Simulation summary

[r2SCAN molecular dynamics] α-cristobalite SiO2(101) with 4.9 Si-H per nm², one impact of a neutral 25 eV Ar atom, incident along the normal, on a line that passes 0.66 Å from H 0.8 Å above the top and 1.16 Å from Si 0.5 Å below the top, slab at 0 K, depths below the host's highest atom, negative above it (remark: one trajectory, not a mean): depth of the projectile (at 1.2 fs) = -3.71 Å, depth of the projectile (at 7.1 fs) = -3.06 Å, depth of the projectile (at 13 fs) = -2.42 Å, depth of the projectile (at 19 fs) = -1.79 Å, depth of the projectile (at 26.1 fs) = -1.14 Å, depth of the projectile (at 33.5 fs) = -0.52 Å
[r2SCAN molecular dynamics] β-Si3N4(0001) carrying 6.0 nm⁻² NH2 and 6.0 nm⁻² NH, NH2-to-Cl exchanged at 4.0 nm⁻², one impact of a neutral 25 eV Ar atom, normal incidence, aimed 0.1 Å from the highest Si atom, on a line passing 0.53 Å from H 0.8 Å above the top and 0.93 Å from N at the top, slab at 0 K, depth measured below the host's highest atom, negative above it (remark: one trajectory, not a mean): depth of the projectile (at 1.2 fs) = -3.73 Å, depth of the projectile (at 7.1 fs) = -3.08 Å, depth of the projectile (at 13 fs) = -2.43 Å, depth of the projectile (at 18.9 fs) = -1.81 Å, depth of the projectile (at 24.8 fs) = -1.28 Å, depth of the projectile (at 26.3 fs) = -1.16 Å
[r2SCAN molecular dynamics] surface obtained by adding 10.2 Cl atoms per nm² to pristine Si(100) with tilted dimers in p(2×2) order, one impact of a neutral 25 eV Xe atom, normal incidence, aim point 0.1 Å from the highest-lying Si, line–atom distances 1.85 Å (Cl, 1.0 Å above top) and 0.10 Å (Si, at top), 0 K slab, depth = distance below the highest host atom, negative when above (remark: one trajectory, not a mean): depth of the projectile (at 69.9 fs) = -1.42 Å, depth of the projectile (at 111.8 fs) = -1.02 Å, depth of the projectile (at 195.8 fs) = -0.70 Å, depth of the projectile (at 279.8 fs) = -0.64 Å, depth of the projectile (at 405.8 fs) = -1.81 Å, depth of the projectile (at 489.8 fs) = -2.98 Å
[r2SCAN molecular dynamics] MgO(100) surface without adsorbates, one impact of a neutral 25 eV Ar atom, 0° incidence (along the surface normal), flight line 1.09 Å from O and 1.11 Å from Mg in the top plane, slab temperature 0 K, depth = distance below the highest host atom, negative if above (remark: one trajectory, not a mean): depth of the projectile (at 38.1 fs) = -0.63 Å, depth of the projectile (at 79 fs) = -0.26 Å, depth of the projectile (at 129.9 fs) = -1.44 Å, depth of the projectile (at 154.5 fs) = -2.74 Å, depth of the projectile (at 165.7 fs) = -3.38 Å, depth of the projectile (at 188.1 fs) = -4.66 Å